{"formula": "4H-carborundum", "case": "phosphorus-boron pair (P_{C}–B_{C}), 4H polytype, charge +1, spin 1/2, on the quasi-cubic site of C and the quasi-cubic site of C, about C1 symmetry, nucleus: Si with 3 C at 1.88 to 1.89 Å and 1 B at 1.94 Å, 1.94 Å from the atom with the most spin, mean of 2 alike", "xc": "r2SCAN on HSE06 geometries", "Voronoi spin population of the atom [electrons]": 0.002}
{"formula": "germanium-I", "case": "carbon-bismuth pair (C_{Ge}–Bi_{Ge}), at the measured lattice, charge 0, spin 1/2, about C3v symmetry, nucleus: Ge with 3 Ge at 2.43 Å and 1 Bi at 2.72 Å, 4.47 Å from the atom with the most spin, mean of 3 alike", "xc": "r2SCAN on HSE06 geometries", "Voronoi spin population of the atom [electrons]": 0.080}
{"formula": "hexagonal La2O3", "sg": "P-3m1", "case": "Zr on La's site next to a vacancy of O, charge 0, spin 1/2, on the O site with 4 La at a mean 2.39 Å, about Cs symmetry, nucleus: Zr with 4 O at 2.06 to 2.24 Å, part of the defect and with the most spin", "xc": "PBEsol on HSE06 geometries", "remark": "this charge is never the stable one", "Voronoi spin population of the atom [electrons]": 0.153}
{"formula": "indium gallium zinc oxide (InGaZnO4)", "sg": "P2/m", "case": "cobalt incorporated on the gallium sublattice, Ga and Zn ordered in rows, charge -1, spin 3/2, about Cs symmetry, nucleus: Co with 5 O at 2.00 to 2.26 Å, part of the defect and with the most spin", "xc": "hybrid DFT (HSE06)", "Voronoi spin population of the atom [electrons]": 2.742, "integrated s spin density inside the atomic PAW sphere [electrons]": 0.008, "l = 1 component of the spin population in the atom's PAW sphere [electrons]": 0.030, "d-projected spin magnetization within the atom's PAW sphere [electrons]": 2.673}
{"formula": "diamond cubic Si", "sg": "Fd-3m", "case": "S on Si's site next to interstitial N, charge 0, spin 1/2, about Cs symmetry, nucleus: Si with 1 S at 2.34 Å and 3 Si at 2.34 to 2.36 Å, with the most spin, mean of 2 alike", "xc": "DD-PBE0 on HSE06 geometries", "remark": "the cell is far too small for this state", "Voronoi spin population of the atom [electrons]": 0.081}
{"formula": "beta-trisilicon tetranitride", "sg": "P6_3/m", "case": "titanium-silicon pair (Ti_{Si}–Si_{N}), charge +3, spin 1, on the N site with 3 Si at a mean 1.74 Å, about Cs symmetry, nucleus: Si with 4 N at 1.72 to 1.80 Å, 3.67 Å from the atom with the most spin, mean of 2 alike", "xc": "r2SCAN on HSE06 geometries", "Voronoi spin population of the atom [electrons]": 0.002}
{"formula": "β-gallium sesquioxide", "case": "oxygen divacancy (Vac_{O}–Vac_{O}), charge +1, spin 1/2, on the O site with 3 Ga at a mean 1.91 Å and the O site with 3 Ga at a mean 1.87 Å, about C1 symmetry, nucleus: Ga with 2 O at 1.90 to 1.92 Å and 1 Ga at 2.56 Å, with the most spin", "xc": "r2SCAN on HSE06 geometries", "remark": "this charge is never the stable one", "Voronoi spin population of the atom [electrons]": 0.288}
{"formula": "wurtzite AlN", "sg": "P63mc", "case": "Hf on Al's site next to Ti on Al's site, charge -1, spin 3/2, about C1 symmetry, nucleus: Hf with 4 N at 2.02 to 2.15 Å, part of the defect, 2.75 Å from the atom with the most spin", "xc": "PBEsol on HSE06 geometries", "remark": "the ground state is unsure", "Voronoi spin population of the atom [electrons]": 0.481}
{"formula": "monoclinic hafnium(IV) oxide", "sg": "P2_1/c", "case": "yttrium-fluorine pair (Y_{Hf}–F_{O}), charge -1, spin 1/2, on the O site with 3 Hf at a mean 2.08 Å, about C1 symmetry, nucleus: Hf with 7 O at 2.04 to 2.24 Å, 3.53 Å from the atom with the most spin", "xc": "hybrid DFT (HSE06)", "Voronoi spin population of the atom [electrons]": 0.010, "d-projected spin magnetization within the atom's PAW sphere [electrons]": 0.010}
{"formula": "alpha-quartz SiO2", "sg": "P3221", "case": "interstitial Ir, charge 0, spin 1/2, about C1 symmetry, nucleus: Si with 4 O at 1.61 to 1.63 Å, 2.67 Å from the atom with the most spin", "xc": "hybrid DFT (HSE06)", "Voronoi spin population of the atom [electrons]": -0.001}
{"formula": "antiferrodistortive strontium titanium trioxide", "case": "cobalt incorporated on the titanium sublattice, charge -2, spin 3/2, about Ci symmetry, nucleus: Ti with 6 O at 1.82 to 2.05 Å, 3.85 Å from the atom with the most spin, mean of 2 alike", "xc": "DD-PBE0 on HSE06 geometries", "remark": "some of the distortion may be the host's own", "Voronoi spin population of the atom [electrons]": 0.011}
{"formula": "periclase (magnesium monoxide)", "case": "lead incorporated on the magnesium sublattice, charge +1, spin 1/2, about Oh symmetry, nucleus: Pb with 6 O at 2.24 Å, part of the defect and with the most spin", "xc": "r2SCAN on HSE06 geometries", "Voronoi spin population of the atom [electrons]": 0.282}
{"formula": "hafnon (hafnium(IV) silicate)", "case": "vacancy-phosphorus pair (Vac_{Hf}–P_{Si}), charge 0, spin 1/2, about C1 symmetry, nucleus: Hf with 8 O at 1.97 to 2.36 Å, 2.36 Å from the atom with the most spin", "xc": "PBEsol on HSE06 geometries", "remark": "this charge is never the stable one", "Voronoi spin population of the atom [electrons]": -0.008}
{"formula": "ZrSiO4", "sg": "I41/amd", "case": "Y on Zr's site next to Y on Zr's site, charge -1, spin 1/2, about Cs symmetry, nucleus: O with 1 Si at 1.60 Å and 2 Zr at 2.15 to 2.30 Å, 2.65 Å from the atom with the most spin, mean of 2 alike", "xc": "r2SCAN on HSE06 geometries", "Voronoi spin population of the atom [electrons]": 0.058}
{"formula": "monoclinic zirconium(IV) oxide", "case": "tungsten incorporated on the zirconium sublattice, charge 0, spin 1, about C1 symmetry, nucleus: W with 7 O at 2.02 to 2.20 Å, part of the defect and with the most spin", "xc": "r2SCAN on HSE06 geometries", "Voronoi spin population of the atom [electrons]": 1.455}
{"formula": "wurtzite gallium mononitride", "sg": "P6_3mc", "case": "scandium-iron pair (Sc_{Ga}–Fe_{Ga}), charge 0, spin 5/2, about C1 symmetry, nucleus: Fe with 4 N at 1.94 to 1.97 Å, part of the defect and with the most spin", "xc": "DD-PBE0 on HSE06 geometries", "Voronoi spin population of the atom [electrons]": 4.050}
{"formula": "diamond (carbon)", "case": "tin–vacancy pair (Vac_{C}–Sn_{C}), charge +1, spin 1/2, about C2h symmetry, nucleus: C with 4 C at 1.54 to 1.55 Å, 2.41 Å from the atom with the most spin, mean of 2 alike", "xc": "r2SCAN on HSE06 geometries", "Voronoi spin population of the atom [electrons]": 0.019}
{"formula": "rutile (titanium(IV) oxide)", "case": "osmium incorporated on the titanium sublattice, charge +2, spin 1, about C2h symmetry, nucleus: Os with 6 O at 1.87 to 1.95 Å, part of the defect and with the most spin", "xc": "r2SCAN on HSE06 geometries", "Voronoi spin population of the atom [electrons]": 1.244}
{"formula": "3C-gallium monophosphide", "case": "silicon-nitrogen pair (Si_{Ga}–N_{P}), charge 0, spin 1/2, about Cs symmetry, nucleus: P with 4 Ga at 2.36 to 2.38 Å, 6.13 Å from the atom with the most spin, mean of 2 alike", "xc": "PBEsol on HSE06 geometries", "remark": "probably depends on the cell's size", "Voronoi spin population of the atom [electrons]": 0.014}
{"formula": "zinc-blende GaAs", "sg": "F-43m", "case": "Si on As's site next to a vacancy of As, charge -1, spin 1/2, about C1 symmetry, nucleus: Ga with 3 As at 2.48 to 2.49 Å, with the most spin", "xc": "r2SCAN on HSE06 geometries", "remark": "this charge is never the stable one", "Voronoi spin population of the atom [electrons]": 0.398}
{"formula": "hafnium zirconate (HfZrO4)", "sg": "Pc", "case": "hydrogen-yttrium pair (H_{i}–Y_{Zr}), polar orthorhombic phase, Hf and Zr in alternate (001) planes, charge -1, spin 1/2, about C1 symmetry, nucleus: Zr with 7 O at 2.04 to 2.31 Å, 3.55 Å from the atom with the most spin", "xc": "hybrid DFT (HSE06)", "remark": "this charge is never the stable one", "Voronoi spin population of the atom [electrons]": 0.009, "integrated s spin density inside the atomic PAW sphere [electrons]": 0.002, "d-projected spin magnetization within the atom's PAW sphere [electrons]": 0.007}
{"formula": "alpha-Al2O3", "sg": "R-3c", "case": "Si on Al's site next to Si on Al's site, charge -1, spin 1/2, about C3 symmetry, nucleus: Si with 3 O at 1.63 Å and 1 Si at 2.15 Å, part of the defect, 2.15 Å from the atom with the most spin", "xc": "PBEsol on HSE06 geometries", "remark": "this charge is never the stable one", "Voronoi spin population of the atom [electrons]": 0.007}
{"formula": "cubic yttrium sesquioxide", "sg": "Ia-3", "case": "nickel incorporated on the yttrium sublattice, charge 0, spin 1/2, on the Y site with 6 O at a mean 2.28 Å, about Ci symmetry, nucleus: Y with 6 O at 2.24 to 2.34 Å, 3.4 Å from the atom with the most spin, mean of 2 alike", "xc": "DD-PBE0 on HSE06 geometries", "Voronoi spin population of the atom [electrons]": 0.002}
{"formula": "rutile SnO2", "sg": "P42/mnm", "case": "Ga on Sn's site next to Ta on Sn's site, charge +1, spin 1/2, about Cs symmetry, nucleus: Sn with 6 O at 2.03 to 2.21 Å, 2.21 Å from the atom with the most spin", "xc": "r2SCAN on HSE06 geometries", "Voronoi spin population of the atom [electrons]": -0.007}